Simulation summary

Q: What does r²SCAN give for PbMg2Zn2SeTe4 (Cm)?
A: The D_calc is 5.254 g/cc, the mean distance to the closest neighbouring atom is 2.681 Å, the length of lattice vector a is 37.62 Å, the unit-cell parameter b is 4.389 Å, the unit-cell edge length c is 7.625 Å and the angle β between the conventional lattice vectors a and c is 101.5 degrees.

Q: What does HSE06+D3 give for orthorhombic Br3F (Cmc2_1)?
A: The D_calc is 3.422 g/cc, the mean distance to the closest neighbouring atom is 2.082 Å, the length of lattice vector a is 7.480 Å, the unit-cell parameter b is 8.598 Å, the unit-cell edge length c is 7.807 Å and the mean first-shell distance ⟨R⟩ for the Br site is 2.163 Å.

Q: What does r²SCAN give for tetragonal Nb5Ni (P4/mmm)?
A: The D_calc is 8.641 g/cc, the mean distance to the closest neighbouring atom is 2.775 Å, the length of lattice vector a is 3.283 Å, the unit-cell edge length c is 9.330 Å and the average Ni-site bond length (8 nearest neighbors) is 2.724 Å.

Q: What does GGA-PBEsol give for LiLa2AuO2S2 (P-4m2)?
A: The D_calc is 6.910 g/cc, the mean distance to the closest neighbouring atom is 2.442 Å, the length of lattice vector a is 4.012 Å, the unit-cell edge length c is 8.626 Å and the average Au-site bond length (4 nearest neighbors) is 2.531 Å.

Task: estimate the r²SCAN result for tetragonal As2Cu2Ge (I-42d).
Answer: D_calc 6.243 g/cc, mean distance to the closest neighbouring atom 2.400 Å, length of lattice vector a 6.700 Å, unit-cell edge length c 8.284 Å and average As-site bond length (5 nearest neighbors) 2.415 Å

Task: estimate the r²SCAN result for trigonal In2Sb7 (P-31m).
Answer: D_calc 6.220 g/cc, mean distance to the closest neighbouring atom 3.063 Å, length of lattice vector a 6.209 Å, unit-cell edge length c 8.651 Å and average Sb-site bond length (12 nearest neighbors) 3.600 Å

Q: What does r²SCAN give for hexagonal Cu5Pd (P-62m)?
A: The D_calc is 9.692 g/cc, the mean distance to the closest neighbouring atom is 2.557 Å, the length of lattice vector a is 4.466 Å, the unit-cell edge length c is 4.206 Å and the average Pd-site bond length (12 nearest neighbors) is 2.590 Å.

Task: estimate the r²SCAN result for tetragonal In2Ni5Sc (I4/mmm).
Answer: D_calc 8.489 g/cc, mean distance to the closest neighbouring atom 2.601 Å, length of lattice vector a 4.074 Å, unit-cell edge length c 13.39 Å and average Ni-site bond length (12 nearest neighbors) 2.712 Å

Q: What does r²SCAN give for CdPtAu6 (I4/mmm)?
A: The D_calc is 17.67 g/cc, the mean distance to the closest neighbouring atom is 2.896 Å, the length of lattice vector a is 4.114 Å, the unit-cell edge length c is 16.53 Å and the average Cd-site bond length (12 nearest neighbors) is 2.904 Å.

Task: estimate the GGA-PBEsol result for hexagonal O8U3 (started as Amm2).
Answer: D_calc 8.566 g/cc, mean distance to the closest neighbouring atom 2.105 Å, length of lattice vector a 6.760 Å, unit-cell edge length c 4.124 Å and minimum distance from U to any other atom 2.063 Å
Experiment gives O8U3 (Amm2) a density of 8.22 g/cm³.

Q: What does r²SCAN give for tetragonal Ag4PtSc5 (P4/mmm)?
A: The D_calc is 7.269 g/cc, the mean distance to the closest neighbouring atom is 2.919 Å, the length of lattice vector a is 3.382 Å, the unit-cell edge length c is 17.00 Å and the average Pt-site bond length (8 nearest neighbors) is 2.850 Å.

Task: estimate the r²SCAN result for trigonal CaN2O8Ti (P-3).
Answer: D_calc 3.311 g/cc, mean distance to the closest neighbouring atom 1.519 Å, length of lattice vector a 4.516 Å, unit-cell edge length c 6.927 Å and average Ti-site bond length (6 nearest neighbors) 1.953 Å

Task: estimate the HSE result for tetragonal Ca2O5Sc2 (P4/mmm).
Answer: D_calc 3.391 g/cc, mean distance to the closest neighbouring atom 2.150 Å, length of lattice vector a 4.007 Å, unit-cell edge length c 7.625 Å and mean first-shell distance ⟨R⟩ for the Ca site 2.791 Å

Q: What does r²SCAN+rVV10 give for PtSn4S8Se2 (P3m1)?
A: The D_calc is 5.262 g/cc, the mean distance to the closest neighbouring atom is 2.557 Å, the length of lattice vector a is 3.672 Å, the unit-cell edge length c is 29.30 Å and the average Pt-site bond length (6 nearest neighbors) is 2.461 Å.

Q: What does GGA-PBEsol give for tetragonal Cd2Co2HfIr2Zr (P-4m2)?
A: The D_calc is 13.23 g/cc, the mean distance to the closest neighbouring atom is 2.725 Å, the length of lattice vector a is 4.454 Å, the unit-cell edge length c is 6.304 Å and the average Cd-site bond length (8 nearest neighbors) is 2.728 Å.

Q: What does r²SCAN give for TiIr3SiGe (P-6m2)?
A: The D_calc is 13.96 g/cc, the mean distance to the closest neighbouring atom is 2.550 Å, the length of lattice vector a is 4.259 Å, the unit-cell edge length c is 5.490 Å and the mean first-shell distance ⟨R⟩ for the Ir site is 2.778 Å.

Task: estimate the r²SCAN result for cubic AlNiTi6 (Pm-3) (-1% biaxial strain in the (001) plane).
Answer: D_calc 4.984 g/cc, mean distance to the closest neighbouring atom 2.498 Å, minimum first-shell distance around Al 2.794 Å, longest Al–neighbour distance in the first coordination sphere 2.832 Å and lattice strain Δd/d0 of the (001) planes 0.885 %

Q: What does r²SCAN give for rhombohedral LaS2Tl (R-3m)?
A: The D_calc is 5.761 g/cc, the mean distance to the closest neighbouring atom is 3.001 Å, the length of lattice vector a is 4.275 Å, the unit-cell edge length c is 22.25 Å and the average S-site bond length (6 nearest neighbors) is 3.098 Å.

Task: estimate the r²SCAN result for rhombohedral F6IK (R-3m).
Answer: D_calc 3.307 g/cc, mean distance to the closest neighbouring atom 2.132 Å, length of lattice vector a 5.567 Å, unit-cell edge length c 15.71 Å and average K-site bond length (12 nearest neighbors) 3.132 Å

Task: estimate the r²SCAN result for cubic PbS3Ti (Pm-3m).
Answer: D_calc 5.407 g/cc, mean distance to the closest neighbouring atom 2.577 Å, length of lattice vector a 4.760 Å and average S-site bond length (2 nearest neighbors) 2.380 Å
Experiment gives PbS3Ti (tetragonal) a density of 5.74 g/cm³ (calculated from X-ray cell).

Task: estimate the r²SCAN result for TlGa2 (I4/mmm).
Answer: D_calc 8.344 g/cc, mean distance to the closest neighbouring atom 2.943 Å, length of lattice vector a 3.436 Å, unit-cell edge length c 11.59 Å and average Tl-site bond length (14 nearest neighbors) 3.379 Å

Task: estimate the HSE result for monoclinic HgSeTeZn (C2) (P1 order with 67% unlike pairs).
Answer: D_calc 6.763 g/cc and mean distance to the closest neighbouring atom 2.589 Å

Task: estimate the r²SCAN result for orthorhombic As3CsMg2Zn2 (Pmmm).
Answer: D_calc 4.454 g/cc, mean distance to the closest neighbouring atom 2.713 Å, length of lattice vector a 4.209 Å, unit-cell parameter b 4.410 Å, unit-cell edge length c 10.79 Å and average Zn-site bond length (4 nearest neighbors) 2.634 Å

Q: What does GGA-PBEsol give for orthorhombic GeRh7 (Pmm2)?
A: The D_calc is 12.00 g/cc, the mean distance to the closest neighbouring atom is 2.665 Å, the length of lattice vector a is 4.360 Å, the unit-cell parameter b is 5.412 Å, the unit-cell edge length c is 4.652 Å and the average Rh-site bond length (12 nearest neighbors) is 2.686 Å.

Task: estimate the r²SCAN result for AuCrTe2 (Cm) (remark: not the ground state).
Answer: D_calc 8.031 g/cc, mean distance to the closest neighbouring atom 2.700 Å, length of lattice vector a 7.150 Å, unit-cell parameter b 4.172 Å, unit-cell edge length c 7.384 Å and angle β between the conventional lattice vectors a and c 108.8 degrees

Task: estimate the r²SCAN result for rhombohedral C3HfNbTa2 (R3m).
Answer: D_calc 12.45 g/cc, mean distance to the closest neighbouring atom 2.218 Å, length of lattice vector a 3.150 Å, unit-cell edge length c 31.17 Å and average Nb-site bond length (3 nearest neighbors) 2.198 Å

Q: What does GGA-PBEsol give for Cr9Ir (C2/m) (remark: doubtful)?
A: The D_calc is 9.454 g/cc, the mean distance to the closest neighbouring atom is 2.428 Å, the length of lattice vector a is 12.16 Å, the unit-cell parameter b is 3.999 Å, the unit-cell edge length c is 4.970 Å and the angle β between the conventional lattice vectors a and c is 106.3 degrees.

Q: What does GGA-PBEsol give for tetragonal Al3Cr (I4/mmm)?
A: The D_calc is 3.904 g/cc, the mean distance to the closest neighbouring atom is 2.659 Å, the length of lattice vector a is 3.760 Å, the unit-cell edge length c is 7.998 Å and the average Al-site bond length (12 nearest neighbors) is 2.716 Å.

Q: What does r²SCAN give for AuAgZn2 (Fm-3m)?
A: The D_calc is 11.64 g/cc, the mean distance to the closest neighbouring atom is 2.722 Å, the length of lattice vector a is 6.287 Å and the average Au-site bond length (8 nearest neighbors) is 2.722 Å.
Measurements on AuAgZn2 (Fm-3m) find a = 6.296 Å (L2_1 Cu2MnAl type, slow cooled to room temperature).

Task: estimate the r²SCAN result for tetragonal HfTe (I4_1md).
Answer: D_calc 10.86 g/cc, mean distance to the closest neighbouring atom 2.886 Å, length of lattice vector a 3.784 Å, unit-cell edge length c 13.07 Å and average Te-site bond length (6 nearest neighbors) 2.888 Å

Q: What does GGA-PBEsol give for monoclinic CrNbO6Sr2 (C2/m) (spins alternating (010) planes)?
A: The D_calc is 5.762 g/cc and the mean distance to the closest neighbouring atom is 2.084 Å.

Q: What does r²SCAN give for tetragonal Ga4Mn2Sc (I4/mmm)?
A: The D_calc is 6.609 g/cc, the mean distance to the closest neighbouring atom is 2.607 Å, the length of lattice vector a is 6.459 Å, the unit-cell edge length c is 5.225 Å and the average Mn-site bond length (10 nearest neighbors) is 2.660 Å.